First-principles data

Na4Ca2Ge2ICl11 (space group P1), close pair; r2SCANh; calculated largest gap near E_F: 4.529 eV; calculated HOMO-LUMO gap: 4.529 eV
CaLa2Zn (space group Immm), (010) surface, 10.8 Å film; r2SCAN; average nearest-neighbor distance ⟨d_NN⟩: 3.137 Å; slab thickness between the outermost nuclei: 8.700 Å; separation of the closest pair of atoms: 3.046 Å
HgZn2S2Se(11-20) (space group P3m1), 4.0 Å film; PET-MAD-S 1.6+D3(BJ) (machine-learned potential); surface energy γ: 0.4 J/m2
Y6As2SbBi3 (space group P-1), La_Y defect (next to 3 As and 3 Bi), 1 in 18; PBEsol; ΔE_sub: 0.0 eV
Mg2ZnHgTe4 (space group Pm); PET-OMAD-S+D3(BJ) (machine-learned potential); polycrystalline shear wave velocity: 1.491 km s⁻¹; Debye temperature Θ_D from the average sound velocity: 159.3 K
LaY2ScIn4 (space group R-3m); HSE06; average DOS within approximately ±0.2 eV of the Fermi level: 0.484 states/eV per atom
Sc2IrAl(110) (space group P4/mmm), 9.3 Å film; PET-OMat-S (machine-learned potential); surface energy γ: 1.3 J/m2
RbGeSbBr6 (space group P312); PBEsol; stiffness matrix element C33: 9.40 GPa; stiffness matrix element C44: 5.11 GPa; Poisson's ratio (Voigt–Reuss–Hill average): 0.344; v_L (polycrystal): 2.100 km s⁻¹; polycrystalline shear wave velocity: 1.023 km s⁻¹; Debye temperature Θ_D from the average sound velocity: 102.2 K